Calculated properties

| crystal | system | method | remark | result |
|---|---|---|---|---|
| V_Si near the SiO$_{2}$/Si(111) interface | depth 7.8 Å in Si (interface 2), site coordinated by 4 Si | hybrid DFT (HSE06) | one site in one model; a nearby site is lower; a lower state of another sort isn't counted; this method missed its lab check | (-1/-2) charge transition level above the VBM of amorphous SiO$_{2}$ 4.65 eV; (-1/-2) charge transition level below the CBM of amorphous SiO$_{2}$ 2.83 eV |
| Si at the Hf site near the interface of orthorhombic Hf$_{0.5}$Zr$_{0.5}$O$_{2}$(100) on a-SiO$_{2}$ | 4.5 Å into orthorhombic Hf$_{0.5}$Zr$_{0.5}$O$_{2}$ from interface 1, site bonded to 7 O | hybrid DFT (HSE06) | one site in one model; a metastable level; this method missed its lab check | (-1/-2) charge transition level above the VBM of amorphous SiO$_{2}$ 5.47 eV; (-1/-2) charge transition level below the CBM of amorphous SiO$_{2}$ 2.00 eV |
| Sn on Si's site near the interface of SiO2 on Si0.75Ge0.25(001) strained to Si | 4-coordinated site (all O) in amorphous SiO$_{2}$, 1.1 Å away from interface 1 | hybrid DFT (HSE06) | one site in one model; one charge is only metastable; this method missed its lab check | (0/-2) charge transition level above the VBM of amorphous SiO$_{2}$ 5.05 eV; (0/-2) charge transition level below the CBM of amorphous SiO$_{2}$ 2.42 eV |